crystal & symmetry & functional & E(VB) − E(VB−1) [eV] \\
\hline
Cs2Hg3S4 & Ibam & r2SCAN+rVV10 & 0.00 \\
SnK$_2$Br$_6$ & P2$_1$/c & r2SCAN+rVV10 & 0.00 \\